DFT results

[r2SCAN+rVV10 on rescaled r2SCAN geometries] copper (space group No. 225), interstitial bromine atom, under 1 bar of Br2, if no compound forms (remark: not checked against measurements; the small cell strains the interstitial, raising its energy): log₁₀ solubility of Br (Br/host atomic ratio) at 100 °C = -79.8, log₁₀ solubility of Br (Br/host atomic ratio) at 400 °C = -45.6, log₁₀ solubility of Br (Br/host atomic ratio) at 800 °C = -29.7